Simulation summary

formula  symmetry  system  functional  remark  result
Cl2Se8Zn9(001) slab  P-4m2, No. 115  against: water  HSE06, as a correction to r²SCAN+rVV10  -  HSE06-calculated ionization energy (IE) 6.97 eV; HSE06 electron affinity 4.32 eV
gallium trichloride (GaCl3)  C2/m, No. 12  (20-1) surface, against: GaAs  HSE06, as a correction to r²SCAN+rVV10  about 0.4 eV less on a face of like energy  HSE06-calculated ionization energy (IE) 8.97 eV; HSE06 electron affinity 3.52 eV
LaYS4  P21  (100) surface, against: TiO2  HSE06, with the vacuum from r²SCAN+rVV10  -  HSE06-calculated ionization energy (IE) 5.93 eV; HSE06 electron affinity 4.88 eV
Al2C7N2Si7(11-20) slab  P3m1, No. 156  against: TiO2  HSE06, as a correction to r²SCAN+rVV10  -  HSE06-calculated ionization energy (IE) 5.47 eV; HSE06 electron affinity 4.36 eV
PbS4Sr(001) slab  P4/nbm, No. 125  against: TiO2  HSE06, with the vacuum from r²SCAN+rVV10  -  HSE06-calculated ionization energy (IE) 3.88 eV; HSE06 electron affinity 2.01 eV
manganese molybdate (MnMoO4)  R-3, No. 148  (0001) surface  HSE06, as a correction to r²SCAN+U+rVV10  -  HSE06-calculated ionization energy (IE) 8.44 eV; EA (HSE06, most stable surface) 4.98 eV
zinc orthoborate (Zn3(BO3)2)  Pnnm, No. 58  (011) surface  HSE06, as a correction to r²SCAN+rVV10  -  HSE06-calculated ionization energy (IE) 7.13 eV; HSE06 electron affinity 2.33 eV
barium hexafluorostannate (BaSnF6)  R-3, No. 148  (11-20) surface, atoms: as cut, against: Si  HSE06, as a correction to r²SCAN+rVV10  -  HSE06-calculated ionization energy (IE) 11.15 eV; HSE06 electron affinity 3.31 eV
Bi2Mn(TeO6)(SeO4)2  P-31c  (0001) surface  HSE06, as a correction to r²SCAN+rVV10  -  HSE06-calculated ionization energy (IE) 10.34 eV; EA (HSE06, most stable surface) 7.23 eV
VSbO2F6  Amm2  (010) surface  HSE06, as a correction to r²SCAN+rVV10  -  HSE06-calculated ionization energy (IE) 11.17 eV; EA (HSE06, most stable surface) 6.38 eV
Sr2Cu2MgTiS6  P21/c  (10-1) surface, against: TiO2  HSE06, as a correction to r²SCAN+rVV10  -  HSE06-calculated ionization energy (IE) 4.55 eV; HSE06 electron affinity 3.44 eV
cesium tetrathiotungstate (Cs2WS4)  Pnma, No. 62  (001) surface, against: water  HSE06, as a correction to r²SCAN+rVV10  -  HSE06-calculated ionization energy (IE) 5.52 eV; HSE06 electron affinity 2.50 eV
LiCa2Mg12Ni4AlO20  Cm  (010) surface  HSE06, as a correction to r²SCAN+U+rVV10  from the mean of two faces 0.8 eV apart  HSE06-calculated ionization energy (IE) 5.50 eV; HSE06 electron affinity 0.65 eV
Ba6H6O6W(0001) slab  R-3, No. 148  against: Si  HSE06, as a correction to r²SCAN+rVV10  -  HSE06-calculated ionization energy (IE) 5.24 eV; HSE06 electron affinity 2.09 eV
AlTe  P63/mmc  (0001) surface, against: TiO2  HSE06, as a correction to r²SCAN+rVV10  -  HSE06-calculated ionization energy (IE) 4.84 eV; HSE06 electron affinity 3.72 eV
Ba4F2Hf3O9(001) slab  P4/nmm, No. 129  against: CdTe  HSE06, as a correction to r²SCAN+rVV10  -  HSE06-calculated ionization energy (IE) 4.30 eV; HSE06 electron affinity -0.57 eV
Cl6Li2Ti(0001) slab  R-3, No. 148  -  HSE06, with the vacuum from r²SCAN+rVV10  -  HSE06-calculated ionization energy (IE) 8.71 eV; EA (HSE06, most stable surface) 5.30 eV
AlGa2S4(0001) slab  R-3m, No. 166  -  HSE06, as a correction to r²SCAN+rVV10  -  HSE06-calculated ionization energy (IE) 8.00 eV; HSE06 electron affinity 5.55 eV
AgAlF6(01-12) slab  R-3, No. 148  -  HSE06, as a correction to r²SCAN  -  HSE06-calculated ionization energy (IE) 11.00 eV; HSE06 electron affinity 8.12 eV
In2SeS  P3m1  (0001) surface  HSE06, as a correction to r²SCAN+rVV10  from the mean of two unlike faces  HSE06-calculated ionization energy (IE) 5.15 eV; EA (HSE06, most stable surface) 4.21 eV
BaIn2S4Se2Si(110) slab  Fdd2, No. 43  -  HSE06, as a correction to r²SCAN+rVV10  a learned potential puts a cut that couldn't be used 0.06 J/m² lower  HSE06-calculated ionization energy (IE) 6.87 eV; HSE06 electron affinity 3.40 eV
O5SbV(100) slab  P2_1/c, No. 14  -  HSE06, with the vacuum from r²SCAN+rVV10  -  HSE06-calculated ionization energy (IE) 10.04 eV; HSE06 electron affinity 7.46 eV
AsCs4S3Ta(101) slab  P-1, No. 2  -  HSE06, as a correction to r²SCAN+rVV10  a learned potential puts a cut that couldn't be used 0.07 J/m² lower  HSE06-calculated ionization energy (IE) 3.27 eV; EA (HSE06, most stable surface) 0.58 eV
AsO6Re(001) slab  P-1, No. 2  -  HSE06, as a correction to r²SCAN+rVV10  -  HSE06-calculated ionization energy (IE) 9.67 eV; EA (HSE06, most stable surface) 5.39 eV